DFT results

r²SCAN+rVV10 gives a top Si atom (originally bonded to 3 O and 1 F) carrying 1 C2H5 (the surface has 1 F fewer) on α-cristobalite SiO2(101) with 4.9 F per nm² (1.63 nm² cell) a Bader charge of the Si atom of 3.25 e, a total Bader charge of the ligands of -0.68 e, an outward displacement of the Si atom of 0.07 Å, a length of the Si atom's shortest bond to the surface of 1.63 Å and a number of the Si atom's remaining bonds to the surface of 3.